Calculated properties

Sb2InSn (space group P4/mmm) (-1% biaxial strain in the (001) plane) was studied in DFT-PBEsol (remark: doubtful: the k-mesh, or the interpolation on it, may be too coarse), where its density of states N(E) averaged over approximately EF ± 0.2 eV equals 0.507 states/eV per atom and its average vF equals 8.674 10⁵ m/s.